V2Mn2Co11Ge5 (R-3m) was studied in PBE, where its magnetic moment equals 1.0 μB/atom. Within PET-OMAD-S (machine-learned potential), ordered In₀.₇₅Ga₀.₂₅S (I422) is found to have a lowest optical phonon at the zone centre (negative if imaginary) of -58.68 cm⁻¹. Within PBE+D3(BJ), TiSn₃Te₈ (titanium tin telluride) (P3̄m1) is found to have a density of states within about 0.4 eV of the Fermi level of 0.619 states/eV per atom. In₅B₂Sb₇ (R3m) was studied in MACE-MPA-0 (machine-learned potential), where its shear modulus (Hill average) equals 16.68 GPa, its Young's modulus (Hill average) equals 44.73 GPa, its elastic constant C11 equals 67.26 GPa, its elastic constant C12 equals 32.99 GPa, its elastic constant C13 equals 32.75 GPa and its elastic constant C33 equals 95.74 GPa. Within mBJ, Sr₂ScS₃F (I4mm) (P = 4.5 GPa) is found to have a computed smallest direct gap of 2.622 eV. Within PBE, B2 CoAl (Pm3̄m) is found to have a volume of 12 Å³/atom. Within r2SCAN, tetragonal perovskite BaTiO₃ is found to have a computed smallest direct gap of 2.641 eV. In experiments on it, the smallest direct gap is 3.13 eV (tetragonal, single crystal, 298 K, from k^2 extrapolation, optical absorption edge). Li₂CoNiO₄ (lithium cobalt nickel oxide) (C2/m) was studied in PBEsol, where its computed band gap equals 0.0 eV.